| formula | symmetry | theory | remark | ΔH_mix relative to LaFeO₃ (R3̄c) and BiFeO₃ (R3̄c) [meV/atom] |
|---|---|---|---|---|
| LaBiFe2O6 | R32 | r2SCAN | doubtful: the cell and its end members may not have kept one structure | -1.660 |